r2SCAN+rVV10 run on PbBi2Nb2O9 (I4/mmm) finished: calculated band gap = 1.7 eV [measured: PbBi2Nb2O9 (Aurivillius, Cmc21): band gap = 2.88 eV (undoped, single-phase)]
AM05 run on Pb3Sn2TiO9 (Pm, No. 6), +1.6% biaxial (001) strain at constant perpendicular cell length (remark: doubtful) finished: hole mass (harmonic mean over directions) = 0.959 m_e
r²SCAN run on WMo2VS8 (Pmm2, No. 25) finished: calculated band gap = 0.0 eV
HSEsol run on In4BSc3N8 (P3m1, No. 156) finished: calculated smallest direct gap = 1.318 eV
PBEsol run on IrSn2 (Fm-3m, No. 225), under 3 GPa pressure (remark: without LO-TO splitting) finished: highest zone-center phonon = 159 cm-1
PET-OMat-S+D3(BJ) (machine-learned potential) run on SnPt2S6 (P-3m1), -2% biaxial strain in the (0001) plane finished: energy relative to the unstrained cell = 9.390 meV/atom, mean in-plane stress, positive in tension = -4.074 GPa
rVV10 run on 2H-WSe2 finished: bulk modulus = 51 GPa [measured: bulk modulus = 72 GPa]
PET-OMAD-S (machine-learned potential) run on Li2Ba2Cd3Sn3 (Cm, No. 8) (remark: without LO-TO splitting) finished: highest zone-center phonon = 392 cm-1